DFT results

DFT-r2SCAN predicts that chalcopyrite LiInTe2 [I-42d] has a density of 4.69 g/cm^3, an energy relative to the most stable decomposition products of -39 meV per atom and a crystal binding energy relative to isolated atoms of 2.91 eV per atom. When LiInTe2 (I-42d) is measured, the density is 4.87 g/cm³ (tetragonal).
DFT-r2SCAN gives monoclinic LuZnGaO<sub>4</sub> [P2/m] a density of 7.44 g/cm^3, an energy relative to the most stable decomposition products of 34 meV per atom and a crystal binding energy relative to isolated atoms of 5.44 eV per atom.
DFT-r2SCAN gives SrHg3 [P63/mmc] a density of 10.50 g/cm^3, a crystal binding energy relative to isolated atoms of 1.26 eV per atom and a density of states at the Fermi energy of 0.47 per eV per atom.
DFT-r2SCAN predicts that orthorhombic HfOBr<sub>2</sub> [Immm] has a density of 5.71 g/cm^3, an energy relative to the most stable decomposition products of 160 meV per atom and a crystal binding energy relative to isolated atoms of 5.23 eV per atom.